Computed values

HgNiF6 (R-3), (11-26) surface, no spin by r2SCAN+U (remark: perhaps lowered by a distortion) -> surface energy 0.4 J/m²
(10-11)-oriented YRu3B2 surface (P6/mmm, hexagonal) by r2SCAN meta-GGA -> surface energy 2.4 J/m²
KAg3In2 (Cmcm, orthorhombic) by r2SCAN meta-GGA -> formation energy -0.1 eV per atom
K3In4Bi4 (I4/mmm), (001) surface by DFT-LDA -> work function 2.4 eV
half-Heusler MgPdSb by linear response in r2SCAN -> electron-phonon coupling λ 0.35
(041)-oriented Ta7Mo5 surface (Cmmm, orthorhombic) by r2SCAN meta-GGA -> surface energy 3.0 J/m²
CaMnO3 (Pnma) by r2SCAN meta-GGA -> net magnetic moment 0.0 μB per atom
tetragonal LaNbO4 by r2SCAN meta-GGA -> lattice thermal conductivity along a at 300 K by the Boltzmann equation in r2SCAN 2.89 W/(m K), lattice thermal conductivity along b at 300 K by the Boltzmann equation in r2SCAN 2.32 W/(m K), lattice thermal conductivity along c at 300 K by the Boltzmann equation in r2SCAN 3.38 W/(m K), free path beyond which half of the heat is carried at 300 K by the Boltzmann equation in r2SCAN 6.2 nm, mean lattice thermal conductivity with one isotope of each element at 300 K by the Boltzmann equation in r2SCAN 2.88 W/(m K), share of the heat-carrying phonons' scattering that is by four-phonon collisions at 300 K by the Boltzmann equation in r2SCAN 19.5 %
CaY2Ge4O12 (Cmme, orthorhombic) by r2SCAN meta-GGA -> bulk modulus 124 GPa
chalcopyrite LiInTe2 (I-42d, tetragonal) by HSE06 hybrid DFT -> calculated band gap 2.3 eV [experimental value: band gap 1.5 eV (tetragonal, direct)]
CdGeP2 chalcopyrite by r2SCAN+rVV10 -> lattice thermal conductivity in its best direction at 300 K by the Boltzmann equation in r2SCAN 14.24 W/(m K)
ordered Mg0.2Cd0.8O (P-6m2, hexagonal) by r2SCAN meta-GGA -> formation energy -1.5 eV per atom
K3Nb8O21 (P6_3/mcm, hexagonal) by Boltzmann equation in r2SCAN -> share of the lattice thermal conductivity that is tunnelling between modes at 300 K by the Boltzmann equation in r2SCAN 46.71 %, mean width of the phonons, as a share of their frequency, at 300 K by the Boltzmann equation in r2SCAN 5.85 %
CuMg2GaS4 (I-42m, tetragonal) by r2SCAN meta-GGA -> density 3.13 g/cm³, energy above competing phases 38 meV/atom, cohesive energy 3.90 eV/atom
(1-11)-oriented HgC4F6 surface (P-1, triclinic) by r2SCAN+rVV10 -> surface energy 0.1 J/m²
NaMg9Al3 (C2/m, monoclinic) by r2SCAN, with independent particles -> film's extinction coefficient k at 365 nm 3.31, film's refractive index n at 365 nm 0.56
Sn2P2Se6 (P2_1/c, monoclinic), temperature: 600, bands: hse06, carriers: electrons, doping: 19 by strained cells' stresses (r2SCAN+rVV10) -> longitudinal modulus, as AMSET was given it 45 GPa
FeAlO3 (R-3, rhombohedral) by HSE06 hybrid DFT -> calculated band gap 3.5 eV
NiPd3Si4 (P2_1/m, monoclinic) by r2SCAN meta-GGA -> shear modulus 70 GPa, Young's modulus 184 GPa
(310)-oriented Ta3O7F surface (Cmm2, orthorhombic) by r2SCAN meta-GGA -> surface energy 0.8 J/m²
CaTaN2 (R-3m, rhombohedral) by r2SCAN, from the optical spectrum -> plasma energy of the free electrons 5.35 eV
GeH3Cl (Cmc2_1, orthorhombic) by rev-vdW-DF2 -> density 2.29 g/cm³, energy above competing phases 86 meV/atom
Hf4CoGa (F-43m, cubic) by r2SCAN meta-GGA -> net magnetic moment 0.0 μB per atom
Pd6Cd2H (Fm-3m, cubic) by r2SCAN meta-GGA -> product of λ and the phonons' mean square energy in r2SCAN, with any correction for spin-orbit coupling 172 meV², logarithmic mean energy of the phonons that couple in r2SCAN, with any correction for spin-orbit coupling 14.5 meV